clean Co(0001) vs. amorphous SiO<sub>2</sub> with 4.1 OH/nm², initial uptake of pentakis(dimethylamido)tantalum with no inhibitor, p<sub>precursor</sub> = 10 Pa / transition-state theory on r2SCAN+rVV10 (no better than guessing on published processes) (remark: this method missed its lab check on sticking probabilities; first steps on ideal surfaces, not a film's selectivity; one patch of a glass that a learned potential made; the slab has a lower form; this approach missed its lab check on selectivity; uptake on Co(0001) may be too high) / log10 of the uptake rate ratio of Co(0001) to SiO<sub>2</sub> at 150 °C 0.0 / log10 of the uptake rate ratio of Co(0001) to SiO<sub>2</sub> at 250 °C 0.0 / log10 of the uptake rate ratio of Co(0001) to SiO<sub>2</sub> at 350 °C 0.0